Crystal  Space group  Case  Theory  Remark  Result
1T-VTe2  P-3m1, No. 164  +2.25% shear, axes [1-100] and [11-20]  PBEsol+DMFT  -  highest long-lived on-site d-electron moment in the paramagnetic (PM) phase 1.090 μB; largest equal-time local magnetic moment of any d shell 2.156 μB; quasiparticle mass enhancement factor m*/m_b 2.065
Hf3SeS2  Cmcm, No. 63  -  PET-MAD-S 1.6 (machine-learned potential)  -  polycrystalline shear wave velocity 3.019 km s⁻¹; Θ_D (elastic) 382.4 K
Cr2Fe  Cmcm, No. 63  -  DFT-r2SCAN  doubtful  volume per atom 12 Å³ per atom
In2GaBAs4  Pmm2  -  DFT-PBEsol  -  isotropic shear modulus μ (Hill approximation) 36.50 GPa; VRH-averaged elastic modulus E 93.02 GPa; ν_VRH 0.274; H_V (empirical estimate) 5.511 GPa; polycrystalline longitudinal elastic wave velocity v_l 4.585 km s⁻¹; polycrystalline shear wave velocity 2.557 km s⁻¹
ScLa2Ga3  P4/mmm  -  PET-OMat-S (machine-learned potential)  -  C44 41.99 GPa; ν_VRH 0.316; polycrystalline longitudinal elastic wave velocity v_l 3.842 km s⁻¹; polycrystalline shear wave velocity 1.992 km s⁻¹; Θ_D (elastic) 229.9 K
BaPtSi3  I4mm  -  DFT-r2SCAN  -  ΔH_f -0.6 eV atom⁻¹
Ti2GeN  R-3m  -  SevenNet-0 (machine-learned potential)  -  isotropic shear modulus μ (Hill approximation) 49.33 GPa; VRH-averaged elastic modulus E 134.1 GPa; C11 220.7 GPa; C12 104.3 GPa; C13 134.0 GPa; C33 257.6 GPa
ordered Pt3Si0.5Ge1.5  C2/m, No. 12  [100] axis strained uniaxially by +1.6%  PET-OMAD-S (machine-learned potential)  -  wavenumber of the lowest-lying optical phonon at the Brillouin zone centre (negative if imaginary) 53.98 cm-1